Computed values

| Compound | Symmetry | Functional | Result |
|---|---|---|---|
| hexagonal YBeB | P63/mmc | DFT (r2SCAN) | calculated bandgap 0.00 eV |
| monoclinic Ni5O4(SO4)2 | C2/m | r2SCAN+U | density ρ 4.48 g/cm3; decomposition energy ΔEd (compound minus competing phases) 182 meV/atom |